{"formula": "Tl2CdGeSe4", "sg": "I-42m", "xc": "MACE-MPA-0 (machine-learned potential)", "formation enthalpy [eV per atom]": -0.44}
{"formula": "ZrCu5Al7", "sg": "C2", "case": "neutral antisite Zr on the Al sublattice (next to 9 Al, 4 Cu and 1 Zr), supercell of 26 atoms", "xc": "r²SCAN", "mean radial displacement of the defect's first coordination shell (positive outward) [Å]": 0.050, "largest displacement magnitude among host-lattice atoms [Å]": 0.599}
{"formula": "In3LaY2Ga3", "sg": "Amm2", "xc": "r²SCAN", "calculated band gap [eV]": 0.00}
{"formula": "Cd3Hg2ZnTe6", "sg": "P1", "case": "neutral Zn-on-Cd antisite (site 2 of 3), 36-atom cell, from the pure elements", "xc": "SevenNet-l3i5+D3(BJ) (machine-learned potential)", "defect formation energy [eV]": -0.05}
{"formula": "SnCoGe", "sg": "F-43m", "xc": "GGA-PBEsol", "bulk modulus B [GPa]": 121}
{"formula": "VCrCl4I2", "sg": "C2/m", "xc": "rVV10", "remark": "not the ground state", "formation enthalpy [eV per atom]": -1.15}
{"formula": "Pd12Ag3Cu", "sg": "P4/mmm", "case": "neutral missing Pd atom (site 3 of 5), supercell of 32 atoms", "xc": "r²SCAN", "mean radial displacement of the defect's first coordination shell (positive outward) [Å]": -0.019, "largest displacement magnitude among host-lattice atoms [Å]": 0.030}
{"formula": "MgRhSi2", "sg": "Cmcm", "case": "neutral N at an interstitial site, supercell of 32 atoms", "xc": "HSEsol", "density of states N(E) averaged over approximately EF ± 0.4 eV [states/eV per atom]": 0.207}
{"formula": "CdHg3Se2Te2", "sg": "R3m", "case": "neutral Cd vacancy, 32-atom cell, from the pure elements", "xc": "GGA-PBEsol", "defect formation energy [eV]": 2.25}
{"formula": "HfZr2N3", "sg": "P-6m2", "case": "neutral Zr-on-Hf antisite, 48-atom cell, from the pure elements", "xc": "r2SCAN+SOC", "remark": "doubtful: it includes the strain energy of another functional's geometry", "defect formation energy [eV]": -0.07}
{"formula": "Sn4S5", "sg": "I4/m", "case": "neutral missing Sn atom, supercell of 36 atoms", "xc": "HISS", "density of states N(E) averaged over approximately EF ± 0.4 eV [states/eV per atom]": 0.252}
{"formula": "Cd3O2S", "sg": "Cc", "case": "(010) surface, 17.0 Å film", "xc": "r2SCAN+rVV10", "ionization potential [eV]": 6.11}
{"formula": "Cs2IrOCl5", "sg": "Cmcm", "case": "(001) surface, 4.3 Å film", "xc": "SevenNet-0 (machine-learned potential)", "surface energy σ [J m⁻²]": 0.07}
{"formula": "YInI6", "case": "neutral Y vacancy in a sheet, 32-atom cell", "xc": "HSE12s", "conduction band minimum below the vacuum level [eV]": 5.48}
{"formula": "MgInSiN3", "sg": "Cc", "case": "substitutional Al on the Si site, 1-in-8 replacement", "xc": "r²SCAN", "energy of substitution [eV]": 2.09}
{"formula": "Sr4In2Ga", "sg": "R-3m", "xc": "PET-MAD-S 1.6 (machine-learned potential)", "cell volume per atom [Å3/atom]": 36.7}